| Compound | System | Theory | Remark | Energy relative to AbA BaB stacking [meV per unit cell] | Spacing of the atomic planes bounding the van der Waals gap [angstrom] |
|---|---|---|---|---|---|
| a bilayer of H-MoSTe (S-Mo-Te from the bottom) on H-MoSTe (Te-Mo-S from the bottom) midway between AbA BaB and AbA CbC stacking | sites lettered from the bottom, anions in capitals | LDA | not checked against measurements; rough, as the gap is nearly or fully closed | 13.36 | 2.944 |